First-principles data

We ran DFT-r2SCAN on potassium phosphate tribasic in Pmmn, No. 59 and found that its theoretical density is 2.66 g cm⁻³, its ΔE vs. competing phases is 19 meV/atom and its E$_{coh}$ is 4.54 eV per atom. When K3PO4 (Pnma) is measured, the density is 2.56 g/cm³ (298 K).

When YBi2O4Cl in P4/mmm is calculated with r²SCAN+D4, the theoretical density is 7.62 g cm⁻³ and the ΔE vs. competing phases is -84 meV/atom.

When Lu2W3O12 in R-3c is calculated with DFT-r2SCAN, the theoretical density is 5.07 g cm⁻³, the ΔE vs. competing phases is -5 meV/atom and the E$_{coh}$ is 6.75 eV per atom.

We ran DFT-r2SCAN on Ca$_2$MgGe$_2$ in P4/mbm, No. 127 and found that its theoretical density is 3.45 g cm⁻³, its ΔE vs. competing phases is 89 meV/atom, its E$_{coh}$ is 3.34 eV per atom and its density of states at the Fermi energy is 0.42 per eV per atom.

We ran r²SCAN+rVV10 on Ni$_3$Ag$_4$Ge in P$\bar{3}$, No. 147 (spin polarization neglected) and found that its theoretical density is 10.00 g cm⁻³, its E$_{coh}$ is 3.97 eV per atom and its density of states at the Fermi energy is 0.475 per eV per atom.

When K$_2$BeO$_2$ in P2$_1$/c, No. 14 is calculated with DFT-r2SCAN, the theoretical density is 2.49 g cm⁻³, the ΔE vs. competing phases is 1 meV/atom and the E$_{coh}$ is 4.24 eV per atom.

We ran r²SCAN+rVV10 on AlGe6VO16 in Pmmm and found that its theoretical density is 5.76 g cm⁻³ and its E$_{coh}$ is 5.41 eV per atom.

We ran r²SCAN+rVV10 on SrInS$_2$F in Pmmn, No. 59 and found that its theoretical density is 4.36 g cm⁻³ and its E$_{coh}$ is 4.42 eV per atom.

We ran DFT-PBE on ScRe$_2$ in P6$_3$/mmc, No. 194 and found that its theoretical density is 13.31 g cm⁻³, its ΔE vs. competing phases is -160 meV/atom, its E$_{coh}$ is 6.94 eV per atom and its density of states at the Fermi energy is 0.75 per eV per atom.

We ran DFT-r2SCAN on Sr2ZnF6 in Ccce and found that its theoretical density is 4.39 g cm⁻³, its ΔE vs. competing phases is 15 meV/atom and its E$_{coh}$ is 4.82 eV per atom.

When CaPdGa in Pnma, No. 62 is calculated with DFT-r2SCAN, the theoretical density is 5.94 g cm⁻³, the E$_{coh}$ is 3.78 eV per atom and the density of states at the Fermi energy is 0.496 per eV per atom.

When phi-AgIn2 in I4/mcm is calculated with DFT-PBE, the theoretical density is 8.00 g cm⁻³, the ΔE vs. competing phases is -18 meV/atom, the E$_{coh}$ is 2.42 eV per atom and the density of states at the Fermi energy is 0.41 per eV per atom.

We ran DFT-r2SCAN on CsLiY$_2$O$_4$ in P6$_3$/mmc, No. 194 and found that its theoretical density is 4.73 g cm⁻³ and its E$_{coh}$ is 5.70 eV per atom.

We ran DFT-r2SCAN on YPdAl$_2$ in Cmcm, No. 63 and found that its theoretical density is 5.44 g cm⁻³, its ΔE vs. competing phases is -7 meV/atom and its density of states at the Fermi energy is 0.43 per eV per atom.

When Mg$_3$Pd$_{13}$Sb$_2$ in P4/mmm, No. 123 is calculated with DFT-r2SCAN, the theoretical density is 9.51 g cm⁻³, the ΔE vs. competing phases is 9 meV/atom, the E$_{coh}$ is 4.02 eV per atom and the density of states at the Fermi energy is 0.50 per eV per atom.

We ran r²SCAN+U on Ag2CrO4 in Pnma and found that its theoretical density is 5.74 g cm⁻³ and its ΔE vs. competing phases is -52 meV/atom. Experiment gives Ag2CrO4 (Pnma) a density of 5.6 g/cm³.